| Formula | Space group | Theory | Result |
|---|---|---|---|
| Pb(SCN)Cl | No. 62 | hybrid DFT (HSE06) | calculated energy band gap 4.02 eV |
| VAlB₄ | No. 71 | r2SCAN, harmonic | r2SCAN frequency of the lowest optical mode at Γ (negative values denote imaginary frequencies) 239 1/cm; highest Γ-point phonon frequency without LO-TO splitting (r2SCAN) 998 1/cm; lowest wavenumber of the cell-doubling phonons calculated with r2SCAN (negative if imaginary) 194 1/cm; wavenumber of the largest imaginary mode at the r²SCAN level (written as negative, 0 if absent) 0 1/cm; ω_max (r2SCAN) 1016 1/cm; r2SCAN phonon frequency averaged over all modes 541 1/cm |
| Y₂Os₃Be | No. 194 | DFT (r2SCAN) | magnetic moment per atom 0.00 μB per atom |
| W3Mo4Mn | Im-3m | DFT (r2SCAN) | magnetic moment per atom 0.31 μB per atom |